compound  symmetry  theory  result
cubic La$_{3}$Y$_{2}$Al$_{3}$O$_{12}$  Ia$\bar{3}$d  DFT-HSE06  computed E$_{g}$ (direct) 4.99 eV
monoclinic NiAlF$_{7}$  P2$_{1}$  DFT-HSE06  computed E$_{g}$ (direct) 2.24 eV
monoclinic Li$_{4}$CdGe$_{2}$Te$_{2}$Se$_{5}$  Cc  DFT-HSE06  computed E$_{g}$ (direct) 2.67 eV; computed band gap in the presence of spin-orbit coupling 2.38 eV
orthorhombic SrTiSiO$_{5}$  P2$_{1}$2$_{1}$2$_{1}$  DFT-HSE06  computed E$_{g}$ (direct) 4.74 eV; mass density 3.84 g/cm3
tetragonal Rb$_{2}$MgI$_{2}$Cl$_{2}$  I4/mmm  DFT-HSE06  computed E$_{g}$ (direct) 4.65 eV
tetragonal PbS$_{3}$  P$\bar{4}$2$_{1}$m  DFT-HSE06  computed E$_{g}$ (direct) 1.51 eV
LuGeSe3  P-31c  HSE06+D3  computed E$_{g}$ (direct) 2.04 eV; computed band gap in the presence of spin-orbit coupling 1.90 eV; mass density 6.42 g/cm3; decomposition energy (negative if stable) 13 meV per atom
monoclinic AlTaMoO$_{6}$  P2$_{1}$/c  DFT-HSE06  computed E$_{g}$ (direct) 1.84 eV